Calculated properties

DD-PBE0 on HSE06 geometries gives a pair made of interstitial fluorine and oxygen-site nitrogen (F_{i}–N_{O}) in bixbyite In2O3 (charge -1, spin 1/2, about C1 symmetry, nucleus: In with 5 O at 2.14 to 2.29 Å and 1 N at 2.18 Å, 2.18 Å from the atom with the most spin) (remark: a lower, rearranged state exists; the sign means little, as η is near 1) a quadrupolar coupling constant CQ of ¹¹⁵In of 87.6 MHz.